Computed values

Q³ α-cristobalite SiO2(101) surface (4.9 SiOH nm⁻²), band of the bend of OH bonded to Si (mixed with the Si-O stretch of OH bonded to Si; motion of the slab's own bonds; 3 modes per cell) at the reacting site after the step O-SiMe3* + AlMe3 → O-AlMe2* + SiMe4 (earlier: SiMe3(NMe2) binds at O-H and loses NMe2 as HNMe2), cell covering 1.6 square nanometres by rev-vdW-DF2 (remark: not checked against measurements; the product may have lower forms) -> IR band intensity per simulation cell (electric field along the surface normal) 260 km/mol
cyclo[CH(SiI)CHCHCHCH]* ⟶ (Cp)* + SiI* on CoSi2(110) with mixed Co/Si termination by rev-vdW-DF2 -> silicon-carbon distance in the activated complex (bond being broken) 2.67 Å, ν_imag of the transition state (magnitude, slab frozen) 103 cm⁻¹, transition-state net Bader charge of the adsorbate -0.49 e, ZPE correction to the forward barrier -0.05 eV
tungstenite (tungsten disulfide) (P63/mmc), palladium replacing tungsten by DD-RSH-CAM (remark: unreliable, as a larger cell changes the relaxation energy greatly) -> lattice relaxation energy for electron capture by the 0 charge state 0.15 eV
NbSi2 (P6222), Ir migration by the vacancy mechanism, on Si's site, paired with a vacancy of Si by r2SCAN (remark: not checked against measurements; activation energies built on it missed their lab check) -> migration energy along [001] 1.25 eV, upper bound on the migration barrier for three-dimensional diffusion 1.41 eV, highest transition-state energy among the impurity hops, referenced to the ground-state impurity–vacancy complex 1.25 eV
amorphous Ga-Zn oxide (Ga:Zn = 2:1), O atom (bonded to 2 Ga and 1 Zn; 3.56 Å from the defect) at an O vacancy with one H 2.6 Å away (charge -1; as H on metal; the missing O was bonded to 3 Ga; the metals nearest to the vacant site are Ga at 1.4 Å, Ga at 1.6 Å, Ga at 2.2 Å, Ga at 3.4 Å and Zn at 3.4 Å) by r2SCAN (remark: such values missed their lab check; a learned potential made the glass; metals trap two of the electrons) -> ¹⁷O quadrupole coupling constant (C_Q) 4.91 MHz, asymmetry parameter η of the electric field gradient tensor 0.83
adsorbed cyclic CH2CH2CH2CHCH on the RuAl(110) surface exposing both Al and Ru by detailed balance with unit sticking on rev-vdW-DF2 (remark: this method missed its lab check on binding energies) -> lg(k_des/s⁻¹) at T = 200 °C 2.7, lg(k_des/s⁻¹) at T = 300 °C 5.3, lg(k_des/s⁻¹) at T = 400 °C 7.1
the reaction TiO(CH3CH(CH3)O)3* → TiO(CH3CH(CH3)O)2* + CH3CH(CH3)O* on N/Ti-terminated TiN(100) by r2SCAN+rVV10//rev-vdW-DF2 (remark: the same calculation in rev-vdW-DF2 missed its lab check) -> activation barrier relative to the adsorbed reactant 1.54 eV
rock-salt magnesium oxide, rhodium replacing magnesium, ground-state structure at each charge state q by DD-r2SCAN (remark: not checked against measurements) -> trace of the relaxation volume tensor for q = +1, EF at the VBM 0.8 Å^3, relaxation volume at charge +1, Fermi level at the bottom of the conduction band 11.1 Å^3, change in formation energy per unit tensile biaxial strain in the (001) plane for charge state +1 with the Fermi level at the valence band maximum -12 meV/%, linear coefficient of E_f(ε) for uniaxial stress in the [110] direction, ε > 0 in tension, charge state +1, εF at the VBM -6 meV/%
rupture of the silicon–silicon bond in a Si(SiH3)3-SiH3 cluster representing silicon by HF together with H3O⁺ in aqueous medium, adduct-free direct pathway, 1 M etchant as a preformed complex, 3 added explicit waters by ωB97M-V/SMD//B3LYP-D4 (remark: this method missed its lab check) -> ΔG‡ component at 25 °C from the electronic energy in vacuum 200.6 kJ mol⁻¹, continuum solvation contribution to the Gibbs energy of activation at 25 °C -93.8 kJ mol⁻¹, zero-point correction to the Gibbs free energy barrier at 25 °C 6.7 kJ mol⁻¹, thermal enthalpy component of the free energy barrier at 25 °C -0.3 kJ mol⁻¹, entropy correction (-TΔS) to the Gibbs activation energy at 25 °C 57.4 kJ mol⁻¹
zinc-blende InP (F-43m), P on In's site next to Si on In's site, in its lowest form at each charge by HSE06 (remark: the pair may not be bound) -> Fermi level above EV at which the stable charge state changes between +3 and +2, for a hydrostatic volume change of -1.5% 0.304 eV, Fermi level above EV at which the stable charge state changes between +3 and +2, for a hydrostatic volume change of +1.5% 0.296 eV, thermodynamic transition level +3/+2 above the valence band edge for -2% biaxial strain on (001), in the most stable defect orientation 0.235 eV, thermodynamic transition level +3/+2 above the valence band edge for +2% biaxial strain on (001), in the most stable defect orientation 0.130 eV, thermodynamic transition level (+3/+2) relative to the valence band maximum, uniaxial stress along [110] giving -1% strain, energetically preferred orientation 0.231 eV, thermodynamic transition level (+3/+2) relative to the valence band maximum, uniaxial stress along [110] giving +1% strain, energetically preferred orientation 0.212 eV
alpha-gallium nitride, pair made of fluorine replacing nitrogen and aluminum replacing gallium, charge +1, spin 1/2, about Cs symmetry, nucleus: F with 1 Al at 1.81 Å, part of the defect, 2.66 Å from the atom with the most spin by r2SCAN on HSE06 geometries (remark: this charge is never the stable one; in a test radical the isotropic part was over 25% off the all-electron value) -> Fermi contact hyperfine constant for ¹⁹F 1407 MHz, anisotropic hf coupling A_aniso of ¹⁹F (A∥ = A_iso + 2A_aniso) 92.6 MHz
pristine Ir(111), N atom (in C8H20N2Si; bonded to 2 C and Si) of reacted SiH2(NEt2)2 (split into C8H20N2Si (on Ir) and 2 × H (on Ir)), adsorption density 0.63 nm⁻² by PBEsol ΔSCF on r2SCAN+rVV10 geometries (remark: its lab check passed, but had no case like this; other products may be lower) -> N 1s core-level binding energy relative to EF (calibrated against one experimental peak) 398.15 eV
TiC (titanium carbide) (Fm-3m), palladium replacing carbon by r2SCAN -> q_Bader(Pd) -0.90 e, Pd site moment, m(Pd) 0 μ_B, V_rel 14.6 Å^3, nearest Pd–Ti separation 2.39 Å, nearest Pd–C separation 3.07 Å
SiH2CH3 adsorbed on Si-terminated Mo3Si(110) precovered with 8.9 Cl per nm², 1.35 nm² of surface per periodic cell by r2SCAN+rVV10//rev-vdW-DF2 (remark: the same calculation in rev-vdW-DF2 missed its lab check on clean surfaces; the layer rearranges into a higher form than its reference, and a lower one may exist) -> formation energy (gas-phase references: CH4, SiH4, H2) 0.77 eV, weakening of adsorption relative to the clean surface (positive if weaker) 1.97 eV
AlSb (F-43m) with Se replacing 3.12% of the Sb atoms (5.4×10²⁰ cm⁻³), non-SOC calculation, ordered array of charge-neutral dopants, undoped r2SCAN+rVV10 cell parameters by TASK on r2SCAN geometries (remark: not checked against measurements; its carriers are neither clearly free nor bound) -> L-valley energy relative to the conduction band minimum in the undoped host 0.373 eV, energy of the Γ valley above the CBM (undoped) 0.956 eV
4H-SiC (P63mc), C on Si's site next to S on C's site, in its lowest form at each charge by HSE06 (remark: not checked against measurements) -> Ω_rel at q = 0 1.4 Å^3, strain derivative of the formation energy in charge state 0 under tensile biaxial strain in the (001) plane -100 meV/%, strain derivative of the defect formation energy for uniaxial stress along [100] (tensile strain positive), charge state 0, minimum over defect orientations -89 meV/%, rate of change of the formation energy with uniaxial-stress tensile strain along [100], q = 0, highest value over orientations 59 meV/%